DFT results

compound & case & method & remark & C_Q (e²qQ/h) of ¹⁷O [MHz] \\
\hline
reduced-density amorphous InGaZnO$_{4}$ (ρ = 5.24 g cm⁻³) & O atom (bonded to 1 In, 1 Ga and 1 Zn; 2.96 Å from the defect) at an O vacancy (charge +2; the missing O was bonded to 3 In and 1 Zn; nearest metals In at 2.4 Å, In at 2.6 Å, Zn at 2.8 Å, In at 3.2 Å and Zn at 3.3 Å) & LAK on r²SCAN geometries & such values missed their lab check; a learned potential made the glass; includes a lasting rearrangement of the glass & 4.39 \\